Calculated properties

| Crystal | Symmetry | System | expt. | Theory | Remark | Result |
|---|---|---|---|---|---|---|
| gaseous CuCl(OH2) | - | name: aquachlorocopper | - | ωB97X-D3(BJ) | - | ZPE correction 0.703 eV; harmonic wavenumber of the lowest-frequency vibration 106 cm-1; highest harmonic frequency 3916 cm-1 |
| atomic Cl on the Rh(100) surface | - | 1.7 Cl atoms/nm², most stable site | - | rev-vdW-DF2 | this method missed its lab check on pure metals | adsorption energy (Cl taken from gaseous HCl minus ½ H2, negative if exothermic) -1.57 eV |
| CoSi | P213 | (310) surface, outer planes as cut: Si/Co/Si/Co at depths of 0.0/0.1/0.4/0.6 Å | CoSi (P213): work function 4.87 eV (polycrystal) | RPBE//rev-vdW-DF2 | not checked against measurements | E$_{vac}$ − E$_{F}$ 4.46 eV |
| gas-phase reaction NbOCl3 → NbOCl2 + Cl | - | - | - | RPBE//PBE0-D3(BJ) | not checked against measurements | molar enthalpy of reaction at 298 K 423.7 kJ/mol |
| InGaZnO$_{4}$ (amorphous, quench rate = 270 K/ps) | - | O atom (neighbours Zn at 1.92 Å (which has 4 O), Zn at 2.03 Å (4 O), In at 2.09 Å (6 O), In at 2.28 Å (6 O); 1.77 Å from the defect) at an O vacancy (charge +2; the missing O was bonded to 1 In, 1 Ga and 2 Zn; nearest metals Zn at 1.6 Å, In at 2.3 Å, Zn at 2.3 Å, Ga at 2.7 Å and In at 3.4 Å) | - | HSE06 ΔSCF on r2SCAN geometries | not checked against measurements; a learned potential made the glass; without the cell's charged background, about 0.2 eV higher per unit of positive charge | O 1s chemical shift in binding energy, referenced to the average of all O sites in the defect-free film 0.36 eV |
| bare AlN(10$\bar{1}$0) surface | - | Cl atom (in CH3AlCl; bonded to Al, and to Al of the surface) of reacted AlMe2Cl (split into CH3AlCl (on Al and N) and CH3 (on Al)), coverage = 1.08/nm2 | - | r2SCAN+rVV10 | other products may be lower | length of the Cl–Al bond 2.34 Å; Cl–Al(surf) bond length 2.37 Å; height relative to the topmost heavy atom of the surface before adsorption 2.0 Å |
| clean Ru(0001) surface | - | reaction Hf(OtBu)4 → Hf(OtBu)3* + OtBu* (Hf(OtBu)4 = tetrakis(tert-butoxo)hafnium) at a full inhibitor layer of trimethoxy(propyl)silane (bound by Si(nPr)(OMe)3 → SiC6H15O3* + ½ H2; 1.9 per nm²), less one molecule per cell,, 1.57 nm² supercell, gas pressure 10 Pa | - | transition-state theory on optB88-vdW//r2SCAN+rVV10 | not checked against measurements; the product can fall back, so it assumes a further step that takes 1 s; with estimated vibrations | log10 of the net rate per site in s⁻¹ at 150 °C, for this reaction in the absence of competing ones -16.2; log10 of the net rate per site in s⁻¹ at 250 °C, for this reaction in the absence of competing ones -16.1; log10 of the net rate per site in s⁻¹ at 350 °C, for this reaction in the absence of competing ones -16.3 |
| inward migration of atomic oxygen at the (111) surface of iridium | - | 1.7 oxygen atoms nm⁻², surface to subsurface (depth ≤ 2.15 Å), most stable site in each region | - | rev-vdW-DF2 | - | overall barrier height excluding zero-point energy 3.04 eV; shift in activation energy due to zero-point vibrations 0.01 eV; ν$_{0}$(300 °C) 4.3e+12 s⁻¹ |
| clean Co(0001) surface | - | MoO2Cl2 adsorbed on a full inhibitor layer of butanethiol (bound by BuSH → C4H9S* + ½ H2; 6.1 per nm²), less one molecule per cell,, 1.47 nm² of surface per supercell | - | optB88-vdW//r2SCAN+rVV10 | not checked against measurements | ΔE$_{ads}$ for the molecularly adsorbed state (negative = stable) -1.83 eV |
| gaseous SOBr | - | name: bromooxosulfur | - | B2GP-PLYP-D3(BJ)//ωB97X-D3(BJ) | not checked against measurements; a ground state's spin is unsure | adiabatic electron affinity EA_ad 2.07 eV; anion vertical detachment energy 3.79 eV |
| gaseous SnH(NH2)3⁻ | - | doublet, anion of: triamidohydridotin | - | ωB97X-D3(BJ) | the ion is at best metastable | highest Hirshfeld spin population ρ$_{spin}$ on a single NH₂ ligand 0.24 |
| SiH$_{4}$ on Si$_{0.5}$Ge$_{0.5}$(100) with mixed Si–Ge dimers, OH on the Si end and H on the Ge end, on alternate sides of the row | - | coverage 0.82 × 10¹⁴ cm⁻², molecular state | - | ωB97M-V//r2SCAN+rVV10 | not checked against measurements; one random arrangement of the alloy | binding energy to the surface (negative if bound) -0.35 eV |
| gas-phase dissociation PCl2(NHMe) → PCl2 + NHMe | - | - | - | CCSD(T)//ωB97X-D3(BJ) | not checked against measurements | bond dissociation energy at 0 K 3.34 eV |
| I in place of one Si atom 0.3 Å below the Si-terminated C49-TiSi2(021) surface | - | axes a < c < b, I relaxes off the site | - | BEEF-vdW on rescaled rev-vdW-DF2 geometries | the same calculation in rev-vdW-DF2 missed its lab check on pure metals; the real surface would probably be partly covered by its own adatoms | I_Si defect formation energy with chemical potentials fixed by gas-phase HI minus ½ H$_{2}$ for I and the elemental solid for Si -1.05 eV; energy change on moving the impurity to this site from an equivalent site 5.1 Å below the surface -4.49 eV |
| gas-phase reaction NbCl4(SH) → NbCl4 + SH | - | - | - | a collision-limit estimate on PBE0-D3(BJ) | not checked against measurements | log₁₀ of the upper-bound high-pressure-limit rate coefficient in s⁻¹ at 200 °C -5.5; log₁₀ of the upper-bound high-pressure-limit rate coefficient in s⁻¹ at 300 °C -1.4; log₁₀ of the upper-bound high-pressure-limit rate coefficient in s⁻¹ at 400 °C 1.4 |
| amorphous In-Ga-Zn oxide (In:Ga:Zn = 2:2:1) | - | Ga atom (bonded to 5 O; 3.88 Å from the defect) at interstitial H (charge -1; as H on metal; nearest metals Zn at 1.8 Å, In at 1.8 Å, Ga at 2.5 Å, Ga at 3.1 Å and In at 3.2 Å) | - | HSE06 on r2SCAN geometries | such values missed their lab check; a learned potential made the glass; usually not the lowest form at this charge | ⁷¹Ga quadrupolar coupling constant C_Q 16.5 MHz |
| bare Mo(110) | - | reaction Hf(NMe2)4 → C8H23HfN4* + H* (by C-H scission; Hf(NMe2)4 = tetrakis(dimethylamido)hafnium) at a full inhibitor layer of 3-hexyne (bound by hexyne → C6H9* + ½ H2; 3.3 per nm²), 1.54 nm² cell | - | r2SCAN+rVV10 | not checked against measurements | transition-state level, with the zero of energy at the separated reactants 1.51 eV; energy barrier with respect to the adsorbed state 2.28 eV; increase in TS energy caused by the inhibitor, relative to the uninhibited surface, each at its best site 4.76 eV |
| gaseous TiCl3(acac) | - | name: (acetylacetonato)trichlorotitanium | - | ωB97M-V//ωB97X-D3(BJ) | - | proportion of Ti 3d character in the extra electron's orbital in the optimised anion structure 75 %; proportion of Cl 3p character in the extra electron's orbital in the optimised anion structure 13 %; added-electron orbital character not attributable to occupied free-atom shells (geometry-optimized anion) 8 %; r.m.s. radius of the attached electron's orbital in the geometry-optimised anion 1.3 Å |
| amorphous Ga-Zn oxide (Ga:Zn = 1:5) | - | Zn atom (bonded to 3 O and 1 H; to 4 O without the defect; 1.79 Å from the defect) at an O vacancy holding two H (charge +2; as one H on metal and a hydroxyl; the missing O was bonded to 2 Ga and 1 Zn; nearest metals Ga at 1.4 Å, Zn at 1.9 Å, Ga at 2.3 Å, Zn at 3.6 Å and Zn at 3.6 Å) | - | r²SCAN | such values missed their lab check; a learned potential made the glass; includes a lasting rearrangement of the glass | electric quadrupole interaction constant C_Q(⁶⁷Zn) -27.1 MHz; quadrupolar asymmetry 0.89 |
| clean Ge(100)-p(2×2) with buckled dimers | - | Cl atom (bonded to Mo) of intact adsorbed MoO2Cl2, coverage = 0.78/nm2 | - | r2SCAN ΔSCF on r2SCAN+rVV10 geometries | its lab check passed, but had no case like this; less sure, as electrons probably drifted into a level that the hole pulls down | binding energy E$_{b}$ of the chlorine 2p3/2 level with respect to the vacuum level of the surface without adsorbates (calibrated to one measured line) 203.29 eV |
| rutile-type TiO$_{2}$ with 1 Y and 1 Ta substituted on the Ti sublattice per 8-formula-unit cell | - | lowest-energy configuration found, relaxed at zero stress, space group Cm, ideal rutile axes a ≤ b, single domain, clamped, 0 K | - | r2SCAN+rVV10 with PBEsol's Born charges and ε∞ | this method missed its lab check; a very soft mode makes the permittivity uncertain along one axis; the cell is polar, so this may be a frozen ferroelectric's response; undoped rutile TiO2 comes out much too soft | lowest principal static k-value 97.9; middle eigenvalue of the static dielectric tensor 113; maximum principal static relative permittivity 285 |
| gaseous Fe(C6H6)⁻ | - | quartet, anion of: (benzene)iron | - | r2SCAN-D4//ωB97X-D3(BJ) | the doublet is spin-contaminated, so the true gap may differ much; a ground state's spin is unsure | doublet–quartet electronic energy gap (E$_{D}$ − E$_{Q}$) 0.36 eV |
| fully strained (unrelaxed in-plane) epitaxial Nb layer on W(100) | - | - | - | rev-vdW-DF2 | the same calculation in r2SCAN+rVV10 missed its lab check on wetting; the program warned about an electronic state | binding energy per atom of the first monolayer relative to free atoms (positive = bound) 8.17 eV |
| short-circuited ZrN(111)/HfO$_{2}$(001)/ZrN(111) capacitor with a polar Pca2_1 film and N-terminated electrodes | - | 8 cation planes thick, rock-salt ZrN strained to fit the film, abrupt single-domain model, polarization counted from cubic fluorite, at the interface that the polarization points away from | - | r2SCAN+rVV10 | not checked against measurements; the electrode is strained by up to 6.9%; an electrode reconstructed; the film reconstructed here | interplanar distance from the film's interfacial cation layer to the nearest electrode plane 3.90 Å; first-layer buckling of the electrode 0.09 Å; electrode Bader charge (half nearest the interface) 3.15 e/nm²; average net Bader charge of the outermost O in the film -1.31 e; maximum height of the film's O atoms above its outermost cation plane 1.25 Å |